{"formula": "rhombohedral BiSbSeTe2", "sg": "R3m, #160", "case": "2D sheet, 1 layer thick", "xc": "PET-OMat-S+D3(BJ) (machine-learned potential)", "formation enthalpy [eV atom⁻¹]": -0.15}
{"formula": "tolbachite (CuCl2)", "sg": "C2/m, #12", "case": "2D sheet, 1 layer thick", "xc": "DFT (LDA)", "magnetic moment per atom [μ_B/atom]": 0.25}